Calculated properties

B₂NP (P3m1, #156), (11-20) surface, slab thickness = 8.6 Å | GGA-PBE | E_vac − E_CBM 3.90 eV
TiWMoReS8 (Pmm2) | GFN1-xTB (tight binding) (remark: doubtful: it relaxed to a cell whose proportions differ from the given one's by over 8%) | calculated band gap 0.00 eV
AlGaN₂ (Pca2₁, #29), (100) surface, slab thickness = 11.0 Å | GGA-PBE | valence band maximum below the vacuum level 5.64 eV
VAlO₃ (R-3, #148), (0001) surface, slab thickness = 9.1 Å | PET-OMat-S (machine-learned potential) | E_surf 1.36 J m⁻²
Au4N3F3 (C2), (100) surface, 9.0 Å film | GGA-PBE | E_vac − E_CBM 5.73 eV
TiMoN (P3m1), (11-20) surface, 4.5 Å film | GGA-PBEsol | density of states N(E) averaged over approximately E_F ± 0.2 eV 0.668 states/eV per atom
GeSe, 2D slab | r2SCAN meta-GGA | valence band maximum below the vacuum level 4.17 eV
Sc₃InGa₂N₆ (R3, #146) | r2SCAN+D3(BJ) | mean electronic dielectric constant ε_∞ 6.165 | n_∞ (orientational average) 2.483